Simulation summary

crystal  symmetry  case  method  result
GaZn$_{2}$Ag$_{4}$Mg  P4/mmm  -  DFT-LDA  density of states within about 0.2 eV of the Fermi level 0.253 states/eV per atom
SrCuZn2Sn  Imm2  on the lattice of SrAuZn2Sn  DFT (PBEsol)  density of states within about 0.2 eV of the Fermi level 0.480 states/eV per atom; Drude plasma energy (mean over directions) 5.569 eV; resistivity times mean free path, ρλ (mean over directions) 12.32 10⁻¹⁶ Ω m²
PbCu$_{2}$S$_{2}$Se  Imm2  -  r2SCAN+D3(BJ)  density of states within about 0.2 eV of the Fermi level 0.625 states/eV per atom
CSi9  Imm2  -  DFT (PBEsol)  density of states within about 0.2 eV of the Fermi level 0.040 states/eV per atom; shear modulus (Hill average) 68.79 GPa; Young's modulus (Hill average) 169.1 GPa; Poisson's ratio (Hill average) 0.229; Vickers hardness (empirical estimate) 10.39 GPa; longitudinal speed of sound in a polycrystal 8.875 km/s
InTi$_{2}$C  R3m  -  HSE06 hybrid DFT  density of states within about 0.2 eV of the Fermi level 0.220 states/eV per atom; mean Fermi velocity 5.922 10⁵ m/s
WMoGe$_{2}$Si$_{2}$  Cmmm  -  HISS  density of states within about 0.2 eV of the Fermi level 0.051 states/eV per atom
Pt$_{3}$MoMg$_{2}$  P4/mmm  -  r2SCAN+SOC  density of states within about 0.2 eV of the Fermi level 0.398 states/eV per atom
Ge$_{7}$C  Cm  -  DFT-LDA  density of states within about 0.2 eV of the Fermi level 0.109 states/eV per atom
TaPt  Cmcm  +3% biaxial strain in the (010) plane, other dimensions held  BEEF-vdW  density of states within about 0.2 eV of the Fermi level 0.995 states/eV per atom; mean Fermi velocity 3.016 10⁵ m/s; energy relative to the unstrained cell 42.54 meV/atom; mean in-plane stress, positive in tension 12.46 GPa
In$_{3}$SbS$_{3}$  Cm  -  AM05  density of states within about 0.2 eV of the Fermi level 0.037 states/eV per atom
alpha-PtTi  -  under uniaxial strain of +4.5% in the [001] direction  BLYP  density of states within about 0.2 eV of the Fermi level 1.058 states/eV per atom; mean Fermi velocity 3.192 10⁵ m/s; energy relative to the unstrained cell 16.70 meV/atom; uniaxial stress, positive in tension 7.162 GPa
Pd$_{2}$LaAs$_{2}$  I4/mmm  -  r2SCAN meta-GGA  density of states within about 0.2 eV of the Fermi level 0.306 states/eV per atom